CdI2-type hafnium(IV) selenide by PET-OMat-S+D3(BJ) (machine-learned potential) (remark: without LO-TO splitting) -> top optical phonon 221 cm⁻¹
Sn₃Ga₃Au₂CuZr₃ (P-1), -1% (010) biaxial strain by PET-MAD-S 1.6 (machine-learned potential) -> energy relative to the unstrained cell 2.161 meV/atom, mean in-plane stress, positive in tension -1.830 GPa
HIrSSe (R3m) by DFT-HSE06 -> energy of formation -0.43 eV per atom
indium mononitride, strained +3.6% in shear between [1-100] and [11-20] by DFT-r2SCAN -> energy relative to the unstrained cell 3.596 meV/atom, shear stress 2.032 GPa
Au6LiAgZn4 (I4/mmm) by DFT-PBEsol -> density of states within about 0.4 eV of the Fermi level 0.254 states/eV per atom, energy of mixing from Au3AgZn2 and Au3LiZn2 in the P4/mmm structure -1.881 meV/atom
scandium orthotantalate (I-4m2) by PET-OMAD-S (machine-learned potential) -> lowest optical phonon at the zone centre (negative if imaginary) 111.0 cm⁻¹, mean lattice thermal conductivity at 300 K 12.06 W/(m K), lattice thermal conductivity across the c axis at 300 K 15.96 W/(m K), lattice thermal conductivity along the c axis at 300 K 4.264 W/(m K), mean lattice thermal conductivity at 300 K with a single isotope of each element 12.06 W/(m K)
AuKRbAs (Ama2) by PET-OMAD-S (machine-learned potential) -> bulk modulus 20 GPa
ordered CdGeP₁.₅Sb₀.₅ (C2) by DFT-r2SCAN -> volume 24.5 Å³ per atom